First-principles data

freestanding anatase (I41/amd) TiO₂ (001) slab with 6 cation layers, 2×2 cell, with 1 × (O replaced by 2 F) on each face per 57 Å² cell | r²SCAN+rVV10 (remark: not checked against measurements; these methods wrongly put other TiO2 phases below rutile) | energy relative to the bulk rutile (P42/mnm) phase and free HF and H2O at 0 K: 204.5 meV per cation | bulk energy of the corresponding polymorph with respect to rutile (P42/mnm): -4.3 meV per cation